DFT results

| Compound | Symmetry | Case | Functional | Result |
|---|---|---|---|---|
| CdZn2Be2S5 | C2 | phosphorus-on-sulfur substitution | the study of a defect (r2SCAN+rVV10, along one configuration coordinate) | room-temperature linewidth of the acceptor emission band 0.35 eV; defect Huang-Rhys factor S 9.5 |
| gamma-copper iodide | F-43m | tellurium-on-iodine substitution | the study of a defect (r2SCAN, along one configuration coordinate) | room-temperature linewidth of the acceptor emission band 0.13 eV |